Calculated properties

TaNbCN in Pmm2, no. 25; r²SCAN+rVV10; DOS within ~0.2 eV of EF 0.527 states/eV per atom; average band velocity magnitude at EF 3.748 10⁵ m/s
copper iron diselenide in P4̄2m, no. 111; DFT-PBEsol (remark: not the ground state); DOS within ~0.2 eV of EF 0.920 states/eV per atom; degree of spin polarisation around EF -16.81 %; largest on-site spin moment 2.167 μB; E − E(R3̄m) -46.88 meV per atom
TiNbV2N4 in P3m1, -4.5% biaxial strain in the (0001) plane; DFT-r2SCAN; DOS within ~0.2 eV of EF 0.554 states/eV per atom
LaZrBr₂, isolated sheet; DFT-PBEsol; DOS within ~0.2 eV of EF 1.169 states/eV per atom
RhCo in R3̄m, no. 166; DFT-PBE; DOS within ~0.2 eV of EF 1.482 states/eV per atom; average band velocity magnitude at EF 3.467 10⁵ m/s; degree of spin polarisation around EF -31.96 %; largest on-site spin moment 1.905 μB
TiRuO₄ in Cmmm, no. 65, (100) in-plane biaxial strain of +3%; DFT-r2SCAN; DOS within ~0.2 eV of EF 0.433 states/eV per atom; degree of spin polarisation around EF -97.11 %; largest on-site spin moment 1.170 μB
GeSn2C2 in Imm2, at 0.5 GPa; DFT (LDA) (remark: doubtful: the average over energy may be far from the value at the Fermi level itself, and can even change the other way); DOS within ~0.2 eV of EF 0.297 states/eV per atom
TaNbCo₆ in P4/mmm, no. 123, +2% [100] uniaxial strain; DFT (LDA); DOS within ~0.2 eV of EF 1.033 states/eV per atom; E(ε) − E(0) 4.000 meV per atom; stress along the uniaxial loading direction (positive for tension) 5.109 GPa